Computed values

When Mg<sub>6</sub>Pt<sub>2</sub>Au (space group Immm) is calculated with DFT-r2SCAN, the shortest Mg–Pt bond length is 2.69 angstrom and the shortest Mg–Au bond length is 2.76 angstrom.